Crystal; Symmetry; Case; Functional; Result
anatase-type ZrO2; I41/amd; (101) surface; DFT (r2SCAN); E_vac − E_VBM 7.45 eV
Ba5SrTe2O12; I41/a, tetragonal; -; r2SCAN+rVV10; mean atomic volume 16.3 Å³ per atom
TeSe; P3121, trigonal; -; r2SCANh; formation energy from the elements -0.01 eV atom⁻¹
Ho4NiGa12; Im-3m; -; DFT (r2SCAN); "electron–phonon coupling constant times mean square phonon energy in r2SCAN 65 meV²; r2SCAN logarithmically averaged phonon energy ħω_log 13.6 meV"